Crystal	Case	Method	Calculated smallest direct gap [eV]
CF<sub>2</sub>Y<sub>2</sub>	(11-20) thin film, around 7 Å in thickness, indices relative to the ordered structure's axes	DFT-PBEsol	1.315